Computed values

- bulk diffusion of chlorine in bcc tungsten: DFT (r2SCAN) (remark: this method missed its lab check) migration barrier of the Cl_W–V_W complex 2.94 eV, migration barrier of the Cl interstitial or interstitialcy 0.11 eV